1. La4Ni3Sb8 (P-4m2), neutral La vacancy (13-fold site), 30-atom cell, from the pure elements: GGA-PBEsol defect formation energy 4.28 eV
2. Ni3Sn-type Ti3In, point defect Zr_In, Zr doping level: 25%: vdW-DF-cx density of states within about 0.4 eV of the Fermi level 1.242 states/eV per atom
3. Sr4ZnIn (P4/mmm), (110) surface, 8.4 Å film: r2SCAN meta-GGA density of states within about 0.2 eV of the Fermi level 0.869 states/eV per atom
4. nickel monoboride (I41/amd, tetragonal), (110) surface, t_film = 6.2 Å: MACE-MPA-0 (machine-learned potential) surface energy 1.88 J/m2
5. Lu2ZrTiO7 (Imma, orthorhombic): r2SCAN meta-GGA mean distance from Zr to its 6 nearest neighbours 2.077 Å
6. In4NP2As (Pmm2, orthorhombic), point defect C_N, substitution level 1/4: r2SCAN meta-GGA lattice constant a 3.983 Å, lattice constant b 8.190 Å, lattice constant c 5.746 Å, mean distance from the doped site to its 4 nearest neighbours 2.220 Å, change in volume per atom 0.209 %
7. La2Cu5PdAl (Cm, monoclinic): PET-OMat-S (machine-learned potential) bulk modulus 81 GPa
8. Ba4Ti3O10 (Fmm2, orthorhombic), vanadium replacing Ti (site 1 of 2), substitution level 1/6: GGA-PBEsol substitution energy 2.37 eV
9. EuCdSn (P63mc, hexagonal), (10-10) surface, t_film = 16.9 Å: HSE06 hybrid DFT (remark: doubtful) density of states within about 0.2 eV of the Fermi level 0.260 states/eV per atom
10. Mg2AgInSe4 (Cm, monoclinic): GGA-PBEsol lowest optical phonon at the zone centre (negative if imaginary) 21.44 cm⁻¹
11. CoNi7Ge4 (Pm, monoclinic), point defect Cu_Ni (site 2 of 7), substitution level 1/14: AM05 (remark: doubtful: it includes the strain energy of another functional's geometry) substitution energy 0.74 eV
12. ErRu2Si2 (I4/mmm, tetragonal), (100) surface, t_film = 4.1 Å: GGA-PBEsol mean distance to the nearest neighbour 2.458 Å, distance between the film's outermost nuclei 2.198 Å, shortest distance between two atoms 2.332 Å
13. CuBiS2 (Fdd2, orthorhombic), (100) surface, t_film = 9.5 Å: HISS computed band gap 1.78 eV; vs experimental value: bulk CuBiS2 (Pnma): band gap 1.65 eV
14. NaHf3O6 (Cm, monoclinic): GGA-PBEsol volume 12.3 Å³/atom
15. In4Ga2As3Sb3 (P3m1), neutral Sb interstitial, 36-atom cell: HSE06 hybrid DFT computed widest gap near the Fermi level 0.379 eV, computed gap between filled and empty levels 0.000 eV
16. PtPd3Te8 (P-3m1, trigonal): r2SCAN meta-GGA lattice constant a 4.068 Å, lattice constant c 21.06 Å